{"formula": "Ba2MgAl7", "sg": "No. 115", "xc": "r2SCAN+rVV10", "density [g/cm³]": 3.35, "energy above competing phases [meV/atom]": 1, "cohesive energy [eV/atom]": 3.51, "states at Fermi level [per eV per atom]": 0.23}
{"formula": "YSc2Mg2", "sg": "Cmcm", "case": "(061) surface", "xc": "r2SCAN meta-GGA", "surface energy [J/m2]": 1.1}